triclinic C₁₇H₁₃AgClN₃O₄S (space group P1̄) by HSE06 → calculated minimum direct band gap 2.76 eV, bandgap calculated with spin–orbit coupling (SOC) 2.73 eV
RbAg(NO3)2 (space group P21/c) by r²SCAN → calculated minimum direct band gap 2.91 eV
CsSb2F7 (space group C2/c) by HSE06 → calculated minimum direct band gap 5.70 eV, bandgap calculated with spin–orbit coupling (SOC) 5.62 eV, calculated min. direct gap (incl. SOC) 5.67 eV
triclinic Cr1 O24 P6 Sn2 V3 (space group P1) by HSE06 → calculated minimum direct band gap 1.49 eV, bandgap calculated with spin–orbit coupling (SOC) 1.49 eV